Computed values

[PBE0-D3(BJ)/SMD//B3LYP-D4] the aqueous cleavage of the In-P bond of In(OH)2(H2O)-PH2 (a cluster model of InP) by water, 2 further explicit waters, in pure water, hydrolysis (remark: this method missed its lab check; includes the metal's uptake of water; the metal may hold too few waters): Gibbs energy change ΔG for forming the prereaction complex from the separated reactants at 25 °C = -10.7 kJ/mol, Gibbs free energy of the first transition state (H transfer) relative to the separated reactants at 25 °C = 72.6 kJ/mol, Gibbs free energy of the intermediate (bond intact, no new ligand other than water on the metal) relative to the separated reactants at 25 °C = 35.9 kJ/mol, G(TS2) − G(separated reactants) for the In–P bond-breaking step at 25 °C = 49.5 kJ/mol, product-complex free energy at 25 °C, referenced to the free reactants = 45.7 kJ/mol
[LC-ωPBE-D3(BJ)/SMD//B3LYP-D4] the aqueous cleavage of the In-O bond of In(OH)2(H2O)-OSn(OH)3 (a cluster model of an oxide of In, Ga, Zn or Sn, such as IGZO or ITO) by HCl, 3 further explicit waters, etchant at 1 mol/L, its parts already together, a path on which the metal first binds the new group (remark: this method missed its lab check; includes the metal's uptake of water; the metal may hold too few waters; forms with a further bridge, which can be much lower, were left out): Gibbs energy change ΔG for forming the prereaction complex from the separated reactants at 25 °C = -121.8 kJ/mol, Gibbs free energy of the first transition state (In-Cl bond formation) relative to the separated reactants at 25 °C = -88.3 kJ/mol, Gibbs free energy change from the separated reactants to the bond-intact intermediate bearing a new non-water ligand on the metal center at 25 °C = -144.5 kJ/mol, G(TS2) − G(separated reactants) for the In–O bond-breaking step at 25 °C = -98.9 kJ/mol, product-complex free energy at 25 °C, referenced to the free reactants = -104.2 kJ/mol
[ωB97M-V/C-PCM//B3LYP-D4] the aqueous cleavage of the Ge-O bond of GeF3-OSiH3 (a cluster model of SiGe's oxide) by F⁻, 3 further explicit waters, etchant at 1 mol/L, associative path (remark: this method missed its lab check): Gibbs energy change ΔG for forming the prereaction complex from the separated reactants at 25 °C = 47.8 kJ/mol, free-energy difference at 25 °C (first intermediate, an adduct, minus separated reactants) = -68.1 kJ/mol, Gibbs free energy change from the free reactants to the second transition state (formation of the Ge–F bond and 3 hydrogen transfers) at 25 °C = -49.9 kJ/mol, free energy of intermediate 2 (an adduct) with respect to the isolated reactants at 25 °C = -96.5 kJ/mol, free energy of the third transition state (2 hydrogen transfers) relative to the isolated reactants at 25 °C = -67.8 kJ/mol, ΔG(INT3, adduct) vs. separated reactants at 25 °C = -80.9 kJ/mol
[PBE0-D3(BJ)/SMD//B3LYP-D4] splitting of Ge(OGeH3)(OH)2-OGeH3 (GeO2 model cluster) at the Ge–O bond by H2O2 (its O–O bond remaining unbroken) under aqueous conditions, associative attack at 1 molar etchant, with 3 more water molecules included explicitly (remark: this method missed its lab check): Gibbs energy change ΔG for forming the prereaction complex from the separated reactants at 25 °C = 11.4 kJ/mol, ΔG‡(TS1) relative to separated reactants (Ge–O formation + 3 H transfers, 25 °C) = 73.2 kJ/mol, free-energy difference at 25 °C (first intermediate, an adduct, minus separated reactants) = 40.1 kJ/mol, free energy of intermediate 2 (an adduct) with respect to the isolated reactants at 25 °C = 40.7 kJ/mol, G(TS2) − G(separated reactants) for the Ge–O bond-breaking step at 25 °C = 52.0 kJ/mol, product-complex free energy at 25 °C, referenced to the free reactants = 38.7 kJ/mol
[ωB97M-V/SMD//B3LYP-D4] neutral aqueous hydrolysis of Ga(OH)2(H2O)–NH2 (a cluster mimicking GaN) at the Ga–N bond, hydrolysis in pure water, 3 additional explicit water molecules (remark: this method missed its lab check; includes the metal's uptake of water; the metal may hold too few waters): Gibbs energy change ΔG for forming the prereaction complex from the separated reactants at 25 °C = 10.6 kJ/mol, free energy change from the separate reactants to the Ga-N bond-breaking transition state at 25 °C = 48.6 kJ/mol, product-complex free energy at 25 °C, referenced to the free reactants = 11.7 kJ/mol
[PBE0-D3(BJ)/SMD//B3LYP-D4] aqueous cleavage of the Hf-O bond of Hf(OH)3-OY(OH)2(H2O) (a cluster model of doped or mixed HfO2) by acid hydrolysis with H3O⁺, 3 additional explicit water molecules, 1 M etchant, hydrolysis (remark: this method missed its lab check; includes the metal's uptake of water; the metal may hold too few waters; forms with a further bridge, which can be much lower, were left out): Gibbs energy change ΔG for forming the prereaction complex from the separated reactants at 25 °C = -121.8 kJ/mol, Gibbs energy of the transition state relative to the separated reactants (Hf-O breaks and H transfer, 25 °C) = -83.6 kJ/mol
[ωB97M-V/C-PCM//B3LYP-D4] the aqueous cleavage of the Al-O bond of [Al(OH)3-OSi(OH)3]⁻ (a cluster model of a silicate of Al) by H2O2 (keeping its O-O bond), 3 further explicit waters, etchant at 1 mol/L, a path on which the metal first binds the new group (remark: this method missed its lab check; includes the metal's uptake of water; the metal may hold too few waters; forms with a further bridge, which can be much lower, were left out): Gibbs energy change ΔG for forming the prereaction complex from the separated reactants at 25 °C = -12.0 kJ/mol, ΔG‡(TS1) relative to separated reactants (Al–O formation + 3 H transfers, 25 °C) = 74.7 kJ/mol, free energy of intermediate 1 (bond not yet cleaved, new ligand other than water bound to the metal) at 25 °C with respect to the separated reactants = -3.5 kJ/mol, ΔG(separated reactants → TS2) at 25 °C with 2 H transfers in TS2 = 61.9 kJ/mol, G_rel of intermediate 2 after coordination of a new non-water ligand to the metal and before bond cleavage (25 °C, reference: separated reactants) = 42.3 kJ/mol, product-complex free energy at 25 °C, referenced to the free reactants = 19.3 kJ/mol
[r2SCAN-D4/SMD//B3LYP-D4] the aqueous cleavage of the Si-P bond of SiH2(OH)-PH2 (a cluster model of phosphorus-doped silicon) by OH⁻, 3 further explicit waters, etchant at 1 mol/L, associative path (remark: this method missed its lab check): Gibbs energy change ΔG for forming the prereaction complex from the separated reactants at 25 °C = -18.1 kJ/mol, Gibbs free energy of the first transition state (Si-O bond formation) relative to the separated reactants at 25 °C = 37.2 kJ/mol, free-energy difference at 25 °C (first intermediate, an adduct, minus separated reactants) = 0.9 kJ/mol, G(TS2) − G(separated reactants) for the Si–P bond-breaking step at 25 °C = 7.8 kJ/mol, ΔG(separated reactants → Int2) at 25 °C, with the bond cleaved and a new substituent on the central atom = -28.0 kJ/mol, Gibbs energy ΔG of transition state 3 (hydrogen transfer step) with respect to infinitely separated reactants at 25 °C = -29.8 kJ/mol
[ωB97M-V/C-PCM//B3LYP-D4] Ge-Si bond breaking by F⁻(aq) in SiGe modeled as a GeH(SiH3)F-SiH3 cluster, associative attack at 1 molar etchant, with 3 more water molecules included explicitly (remark: this method missed its lab check): Gibbs energy change ΔG for forming the prereaction complex from the separated reactants at 25 °C = 22.6 kJ/mol, Gibbs free energy of the first transition state (Ge-F bond formation) relative to the separated reactants at 25 °C = 28.8 kJ/mol, free-energy difference at 25 °C (first intermediate, an adduct, minus separated reactants) = 6.4 kJ/mol, ΔG(separated reactants → Int2) at 25 °C, with the bond cleaved and a new substituent on the central atom = 128.9 kJ/mol, Gibbs energy ΔG of transition state 3 (hydrogen transfer step) with respect to infinitely separated reactants at 25 °C = 135.7 kJ/mol, product-complex free energy at 25 °C, referenced to the free reactants = -11.5 kJ/mol
[ωB97M-V/C-PCM//B3LYP-D4] the aqueous cleavage of the Si-C bond of SiF3-CH3 (a cluster model of a low-k organosilicate) by acid hydrolysis with H3O⁺, 1 further explicit water, etchant at 1 mol/L, associative path (remark: this method missed its lab check; with so few waters the separated reactants lie too high, so the etchant seems too reactive): Gibbs energy change ΔG for forming the prereaction complex from the separated reactants at 25 °C = 38.6 kJ/mol, free energy ΔG of the reaction intermediate referenced to infinitely separated reactants (adduct, 25 °C) = 84.4 kJ/mol, Gibbs energy of the second transition state relative to the separated reactants (Si-O forms, Si-C breaks and H transfer, 25 °C) = 205.8 kJ/mol
[ωB97M-V/SMD//B3LYP-D4] the aqueous cleavage of the Si-H bond of Si(OSiH3)3-H (a cluster model of silicon's native oxide) by water, 3 further explicit waters, in pure water, associative path (remark: this method missed its lab check): Gibbs energy change ΔG for forming the prereaction complex from the separated reactants at 25 °C = 26.5 kJ/mol, ΔG‡(TS1) relative to separated reactants (Si–O formation + 2 H transfers, 25 °C) = 90.1 kJ/mol, free energy ΔG of the reaction intermediate referenced to infinitely separated reactants (adduct, 25 °C) = 80.4 kJ/mol, G(TS2) − G(separated reactants) for the Si–H bond-breaking and H-transfer step at 25 °C = 112.4 kJ/mol, product-complex free energy at 25 °C, referenced to the free reactants = -66.3 kJ/mol
[ωB97M-V/SMD//B3LYP-D4] H3PO4-induced Si–N bond scission at the Si(OH)2-NH unit of the silicon nitride model ring Si(OH)2NH(SiH2NH) in water, associative attack at 1 molar etchant, with 3 more water molecules included explicitly (remark: this method missed its lab check): Gibbs energy change ΔG for forming the prereaction complex from the separated reactants at 25 °C = 4.4 kJ/mol, free energy ΔG of the reaction intermediate referenced to infinitely separated reactants (adduct, 25 °C) = -52.2 kJ/mol, G(TS2) − G(separated reactants) for the Si–N bond-breaking step at 25 °C = -51.2 kJ/mol, product-complex free energy at 25 °C, referenced to the free reactants = -116.7 kJ/mol
[LC-ωPBE-D3(BJ)/SMD//B3LYP-D4] In–P bond cleavage in In(OH)2(H2O)-PH2 (a cluster model of InP) by H2SO4 in aqueous solution, 3 more waters included explicitly, 1 mol dm⁻³ etchant with its components already associated, metal first takes up the new ligand (remark: this method missed its lab check; includes the metal's uptake of water; the metal may hold too few waters): Gibbs energy change ΔG for forming the prereaction complex from the separated reactants at 25 °C = -79.8 kJ/mol, Gibbs free energy of the first transition state (In-O bond formation) relative to the separated reactants at 25 °C = -66.9 kJ/mol, free energy of intermediate 1 (bond not yet cleaved, new ligand other than water bound to the metal) at 25 °C with respect to the separated reactants = -91.8 kJ/mol, ΔG(separated reactants → TS2) at 25 °C with 2 H transfers in TS2 = -22.4 kJ/mol, G_rel of intermediate 2 after coordination of a new non-water ligand to the metal and before bond cleavage (25 °C, reference: separated reactants) = -78.8 kJ/mol, relative Gibbs energy of TS3 (In-P scission, 25 °C, separated reactants = 0) = -41.8 kJ/mol
[DLPNO-CCSD(T)/CBS//B3LYP-D4 plus ωB97M-V/SMD solvation] the aqueous cleavage of the Si-C bond of Si(OH)3-CH2SiH3 (a cluster model of SiC or SiCO) by F⁻, 3 further explicit waters, etchant at 1 mol/L, associative path (remark: this method missed its lab check): Gibbs energy change ΔG for forming the prereaction complex from the separated reactants at 25 °C = 17.8 kJ/mol, free energy ΔG of the reaction intermediate referenced to infinitely separated reactants (adduct, 25 °C) = 43.3 kJ/mol, Gibbs free energy of TS2 (Si–C bond cleavage with H transfer) relative to the separated reactants at 25 °C = 136.8 kJ/mol, product-complex free energy at 25 °C, referenced to the free reactants = -53.6 kJ/mol
[PBE0-D3(BJ)/SMD//B3LYP-D4] the aqueous cleavage of the Y-O bond of Y(OH)F(H2O)-OY(OH)2(H2O) (a cluster model of Y2O3) by HF2⁻, 3 further explicit waters, etchant at 1 mol/L, a path on which the metal first binds the new group (remark: this method missed its lab check; includes the metal's uptake of water; the metal may hold too few waters; forms with a further bridge, which can be much lower, were left out): Gibbs energy change ΔG for forming the prereaction complex from the separated reactants at 25 °C = -75.1 kJ/mol, Gibbs free energy of the first transition state (Y-F bond formation) relative to the separated reactants at 25 °C = -51.9 kJ/mol, free energy of intermediate 1 (bond not yet cleaved, new ligand other than water bound to the metal) at 25 °C with respect to the separated reactants = -100.6 kJ/mol, free energy of the second transition state (formation of the Y–F bond) relative to the isolated reactants at 25 °C = -68.8 kJ/mol, G_rel of intermediate 2 after coordination of a new non-water ligand to the metal and before bond cleavage (25 °C, reference: separated reactants) = -112.2 kJ/mol, product-complex free energy at 25 °C, referenced to the free reactants = -86.5 kJ/mol
[PBE0-D3(BJ)/SMD//B3LYP-D4] aqueous oxidation of the Ge-Ge bond of GeH(GeH3)(SiH3)-GeH3 (a cluster model of SiGe) by HO2⁻, single-step oxidation in 1 M etchant, 3 extra water molecules treated explicitly (remark: this method missed its lab check): Gibbs energy change ΔG for forming the prereaction complex from the separated reactants at 25 °C = 16.0 kJ/mol, Gibbs energy of the transition state relative to the separated reactants (2 Ge-O bonds form, Ge-Ge breaks and O-O breaks, 25 °C) = 110.0 kJ/mol, product-complex free energy at 25 °C, referenced to the free reactants = -300.0 kJ/mol
[LC-ωPBE-D3(BJ)/SMD//B3LYP-D4] aqueous oxidation of the Si-H bond of Si(OSiH3)(SiH3)2-H (a cluster model of silicon's native oxide) by HO2⁻, 3 additional explicit water molecules, 1 M etchant, stepwise oxidation (remark: this method missed its lab check): Gibbs energy change ΔG for forming the prereaction complex from the separated reactants at 25 °C = 21.5 kJ/mol, free energy ΔG of the reaction intermediate referenced to infinitely separated reactants (adduct, 25 °C) = -0.8 kJ/mol, relative Gibbs energy of TS2 at 25 °C (forming H–O, breaking Si–H and O–O, separated reactants = 0) = 79.9 kJ/mol, product-complex free energy at 25 °C, referenced to the free reactants = -447.1 kJ/mol
[LC-ωPBE-D3(BJ)/SMD//B3LYP-D4] the aqueous cleavage of the Si-O bond of SiF2-O in the ring SiF2O(SiH2O)4 (a cluster model of SiO2) by HF with H3O⁺, 3 further explicit waters, etchant at 1 mol/L, its parts already together, associative path (remark: this method missed its lab check): Gibbs energy change ΔG for forming the prereaction complex from the separated reactants at 25 °C = 38.2 kJ/mol, Gibbs free energy of the first transition state (Si-F bond formation and H transfer) relative to the separated reactants at 25 °C = 57.0 kJ/mol, free-energy difference at 25 °C (first intermediate, an adduct, minus separated reactants) = 42.5 kJ/mol, free energy of intermediate 2 (an adduct) with respect to the isolated reactants at 25 °C = 49.1 kJ/mol, product-complex free energy at 25 °C, referenced to the free reactants = 36.5 kJ/mol
[r2SCAN-D4/SMD//B3LYP-D4] OH⁻-mediated Sn–O bond scission in the SnO2 model cluster Sn(OH)3-OSn(OH)3 in water, 2 additional explicit water molecules, 1 M etchant, hydrolysis (remark: this method missed its lab check; includes the metal's uptake of water; the metal may hold too few waters; forms with a further bridge, which can be much lower, were left out): Gibbs energy change ΔG for forming the prereaction complex from the separated reactants at 25 °C = -144.2 kJ/mol, free energy change from the separate reactants to the Sn-O bond-breaking transition state at 25 °C = -99.0 kJ/mol, product-complex free energy at 25 °C, referenced to the free reactants = -110.2 kJ/mol
[ωB97M-V/C-PCM//B3LYP-D4] HF2⁻-mediated Si–O bond scission in the SiO2 model cluster SiF3-OSi(OH)2F in water, associative attack at 1 molar etchant, with 3 more water molecules included explicitly (remark: this method missed its lab check): Gibbs energy change ΔG for forming the prereaction complex from the separated reactants at 25 °C = -1.1 kJ/mol, Gibbs free energy of the first transition state (Si-F bond formation and H transfer) relative to the separated reactants at 25 °C = 4.8 kJ/mol, free-energy difference at 25 °C (first intermediate, an adduct, minus separated reactants) = -34.8 kJ/mol, Gibbs energy change from the separated reactants to transition state 2 (formation of the Si–F bond accompanied by hydrogen transfer) at 25 °C = -10.0 kJ/mol, free energy of intermediate 2 (an adduct) with respect to the isolated reactants at 25 °C = -33.0 kJ/mol, ΔG(INT3, adduct) vs. separated reactants at 25 °C = -48.5 kJ/mol
[DLPNO-CCSD(T)/CBS//B3LYP-D4 plus ωB97M-V/SMD solvation] peracetic acid oxidation of the Si–H bond of the Si model cluster Si(SiH3)3–H in aqueous solution, single-step oxidation in 1 M etchant, 3 extra water molecules treated explicitly (remark: this method missed its lab check): Gibbs energy change ΔG for forming the prereaction complex from the separated reactants at 25 °C = 26.2 kJ/mol, G_TS − ΣG(isolated reactants) (25 °C, Si-O and H-O formed, Si-H and O-O cleaved, 2 H transferred) = 123.4 kJ/mol, product-complex free energy at 25 °C, referenced to the free reactants = -386.1 kJ/mol
[DLPNO-CCSD(T)/CBS//B3LYP-D4 plus ωB97M-V/SMD solvation] HF2⁻-mediated Si–Ge bond scission in the SiGe model cluster SiH(OH)2-GeH3 in water, associative attack at 1 molar etchant, with 3 more water molecules included explicitly (remark: this method missed its lab check): Gibbs energy change ΔG for forming the prereaction complex from the separated reactants at 25 °C = 13.7 kJ/mol, Gibbs free energy of the first transition state (Si-F bond formation) relative to the separated reactants at 25 °C = 53.5 kJ/mol, free-energy difference at 25 °C (first intermediate, an adduct, minus separated reactants) = 25.3 kJ/mol, G(TS2) − G(separated reactants) for the Si–Ge bond-breaking step at 25 °C = 34.6 kJ/mol, ΔG(separated reactants → Int2) at 25 °C, with the bond cleaved and a new substituent on the central atom = 10.0 kJ/mol, free energy of the third transition state (3 hydrogen transfers) relative to the isolated reactants at 25 °C = 21.9 kJ/mol
[ωB97M-V/C-PCM//B3LYP-D4] aqueous cleavage of the B-N bond of B(OH)2-NHB(NH2)2 (a cluster model of boron nitride) by water, associative pathway in pure water, 3 extra explicit H2O (remark: this method missed its lab check): Gibbs energy change ΔG for forming the prereaction complex from the separated reactants at 25 °C = 26.3 kJ/mol, free-energy difference at 25 °C (first intermediate, an adduct, minus separated reactants) = 66.1 kJ/mol, ΔG(separated reactants → TS2) at 25 °C with 3 H transfers in TS2 = 96.0 kJ/mol, free energy of intermediate 2 (an adduct) with respect to the isolated reactants at 25 °C = 19.9 kJ/mol, relative Gibbs energy of TS3 (B-N scission, 25 °C, separated reactants = 0) = 29.4 kJ/mol, product-complex free energy at 25 °C, referenced to the free reactants = -6.0 kJ/mol
[ωB97M-V/SMD//B3LYP-D4] aqueous cleavage of the B-O bond of [B(OH)3-OSiH3]⁻ (a cluster model of borosilicate glass) by HF with H3O⁺, 3 further explicit waters, etchant at 1 mol/L, its parts already together, dissociative path (remark: this method missed its lab check): Gibbs energy change ΔG for forming the prereaction complex from the separated reactants at 25 °C = -34.7 kJ/mol, Gibbs energy of the first transition state relative to the separated reactants (B-O breaks, 25 °C) = -8.1 kJ/mol, Gibbs free energy of the intermediate (bond cleaved, nothing in its place) relative to the separated reactants at 25 °C = -48.8 kJ/mol, Gibbs energy change from the separated reactants to transition state 2 (formation of the B–F bond accompanied by hydrogen transfer) at 25 °C = -18.6 kJ/mol, product-complex free energy at 25 °C, referenced to the free reactants = -48.3 kJ/mol
[DLPNO-CCSD(T)/CBS//B3LYP-D4 plus ωB97M-V/SMD solvation] aqueous-phase Si–N bond breaking by HF in silicon nitride modeled by the Si(NHSiH3)(NH2)2-NH2 cluster, associative attack at 1 molar etchant, with 3 more water molecules included explicitly (remark: this method missed its lab check): Gibbs energy change ΔG for forming the prereaction complex from the separated reactants at 25 °C = 6.5 kJ/mol, Gibbs free energy of the first transition state (Si-F bond formation) relative to the separated reactants at 25 °C = 14.4 kJ/mol, free energy ΔG of the reaction intermediate referenced to infinitely separated reactants (adduct, 25 °C) = -44.8 kJ/mol, G(TS2) − G(separated reactants) for the Si–N bond-breaking step at 25 °C = -28.6 kJ/mol, product-complex free energy at 25 °C, referenced to the free reactants = -94.4 kJ/mol
[r2SCAN-D4/SMD//B3LYP-D4] reaction Si(OH)3-OGa(OH)2(H2O) + OH⁻ (aqueous Si–O cleavage, Ga silicate cluster model), associative attack at 1 molar etchant, with 3 more water molecules included explicitly (remark: this method missed its lab check; includes the metal's uptake of water; the metal may hold too few waters; forms with a further bridge, which can be much lower, were left out): Gibbs energy change ΔG for forming the prereaction complex from the separated reactants at 25 °C = -76.8 kJ/mol, ΔG‡(TS1) relative to separated reactants (Si–O formation + 2 H transfers, 25 °C) = 20.3 kJ/mol, free energy ΔG of the reaction intermediate referenced to infinitely separated reactants (adduct, 25 °C) = -24.3 kJ/mol, G(TS2) − G(separated reactants) for the Si–O bond-breaking step at 25 °C = -16.1 kJ/mol, product-complex free energy at 25 °C, referenced to the free reactants = -63.2 kJ/mol
[r2SCAN-D4/SMD//B3LYP-D4] aqueous cleavage of the Si-O bond of Si(OH)-O at a corner of the prism Si6O9, on the edge between its two triangles, whose other corners bear H (a cluster model of SiO2) by F⁻, associative attack at 1 molar etchant, with 3 more water molecules included explicitly (remark: this method missed its lab check): Gibbs energy change ΔG for forming the prereaction complex from the separated reactants at 25 °C = 6.2 kJ/mol, Gibbs free energy of the first transition state (Si-F bond formation) relative to the separated reactants at 25 °C = 34.4 kJ/mol, free energy ΔG of the reaction intermediate referenced to infinitely separated reactants (adduct, 25 °C) = 10.1 kJ/mol, G(TS2) − G(separated reactants) for the Si–O bond-breaking step at 25 °C = 51.1 kJ/mol, product-complex free energy at 25 °C, referenced to the free reactants = 5.4 kJ/mol
[r2SCAN-D4/SMD//B3LYP-D4] HF2⁻-mediated Si–O bond scission in the SiO2 model cluster Si(OH)3-OSi(OH)F2 in water, associative attack at 1 molar etchant, with 3 more water molecules included explicitly (remark: this method missed its lab check): Gibbs energy change ΔG for forming the prereaction complex from the separated reactants at 25 °C = -19.2 kJ/mol, Gibbs free energy of the first transition state (Si-F bond formation) relative to the separated reactants at 25 °C = 15.7 kJ/mol, free energy ΔG of the reaction intermediate referenced to infinitely separated reactants (adduct, 25 °C) = -4.6 kJ/mol, Gibbs free energy ΔG at 25 °C of the second transition state, in which the Si–O bond breaks and H is transferred, referenced to infinitely separated reactants = 19.0 kJ/mol, product-complex free energy at 25 °C, referenced to the free reactants = -28.4 kJ/mol
[LC-ωPBE-D3(BJ)/SMD//B3LYP-D4] Si–Si backbond rupture by OH⁻ in an aqueous medium at a Si(111) site modeled as a SiH-Si corner of a Si10 cage with H termination, explicit solvation by 3 extra waters, 1 molar etchant, direct channel, not via an adduct (remark: this method missed its lab check): Gibbs energy change ΔG for forming the prereaction complex from the separated reactants at 25 °C = 30.2 kJ/mol, G(TS1) − G(separated reactants) for Si–O formation, Si–Si cleavage and H transfer at 25 °C = 77.1 kJ/mol, G_rel of the intermediate after bond scission and attachment of a new group to the center (25 °C, reference: separated reactants) = 47.8 kJ/mol, free energy of the hydrogen-transfer transition state TS2 with respect to the isolated reactants at 25 °C = 76.2 kJ/mol, product-complex free energy at 25 °C, referenced to the free reactants = -32.6 kJ/mol
[r2SCAN-D4/SMD//B3LYP-D4] oxidative attack of H2O2 on the Si–Ge bond of the SiH(SiH3)2–GeH3 cluster model of SiGe in water, 3 additional explicit water molecules, 1 M etchant, stepwise oxidation (remark: this method missed its lab check): Gibbs energy change ΔG for forming the prereaction complex from the separated reactants at 25 °C = 32.2 kJ/mol, free energy ΔG of the reaction intermediate referenced to infinitely separated reactants (adduct, 25 °C) = 90.2 kJ/mol, Gibbs energy of the second transition state relative to the separated reactants (Ge-O forms, Si-Ge breaks, O-O breaks and 2 H transfers, 25 °C) = 95.7 kJ/mol, product-complex free energy at 25 °C, referenced to the free reactants = -372.2 kJ/mol
[DLPNO-CCSD(T)/CBS//B3LYP-D4 plus ωB97M-V/SMD solvation] aqueous cleavage of the Si-O bond of Si(OH)3-OCH3 (a cluster model of deposited SiO2) by OH⁻, associative attack at 1 molar etchant, with 3 more water molecules included explicitly (remark: this method missed its lab check): Gibbs energy change ΔG for forming the prereaction complex from the separated reactants at 25 °C = -9.0 kJ/mol, Gibbs free energy of the first transition state (Si-O bond formation) relative to the separated reactants at 25 °C = 42.0 kJ/mol, free energy ΔG of the reaction intermediate referenced to infinitely separated reactants (adduct, 25 °C) = 3.2 kJ/mol, G(TS2) − G(separated reactants) for the Si–O bond-breaking step at 25 °C = 35.2 kJ/mol, product-complex free energy at 25 °C, referenced to the free reactants = -11.8 kJ/mol
[ωB97M-V/SMD//B3LYP-D4] aqueous cleavage of the B-O bond of B(OH)2-OSi(OH)3 (a cluster model of borosilicate glass) by H2O2 (keeping its O-O bond), associative attack at 1 molar etchant, with 3 more water molecules included explicitly (remark: this method missed its lab check): Gibbs energy change ΔG for forming the prereaction complex from the separated reactants at 25 °C = 19.2 kJ/mol, free-energy difference at 25 °C (first intermediate, an adduct, minus separated reactants) = 49.2 kJ/mol, free energy of the hydrogen-transfer transition state TS2 with respect to the isolated reactants at 25 °C = 57.8 kJ/mol, free energy of intermediate 2 (an adduct) with respect to the isolated reactants at 25 °C = 56.4 kJ/mol, relative Gibbs energy of TS3 (B-O scission, 25 °C, separated reactants = 0) = 57.0 kJ/mol, product-complex free energy at 25 °C, referenced to the free reactants = 26.1 kJ/mol